DFT results

Compound  Case  Method  Remark  Binding energy E_b of the fluorine 1s level with respect to the vacuum level of the surface without adsorbates (calibrated to one measured line) [eV]
bare, unpassivated (0001) surface of the α polymorph of Al₂O₃  F atom (in F5Mo; bonded to Mo; one of 2 alike) of the adsorbed product of the step MoF6 → MoF5* + F*, coverage = 0.73/nm2  r²SCAN ΔSCF on r²SCAN+rVV10 geometries  its lab check passed, but had no case like this; the product may have lower forms; less sure, as electrons probably drifted into a level that the hole pulls down  689.64
amorphous HfO₂ surface with OH at an areal density of 6.7 nm⁻²  F atom (bonded to W) of intact adsorbed WF6, coverage = 0.84/nm2  PBEsol ΔSCF on r²SCAN+rVV10 geometries  its lab check passed, but had no case like this; one small patch, and a learned potential made the glass; partly dissociated, with a bond stretched by over 18%; a bond of the surface opens  689.09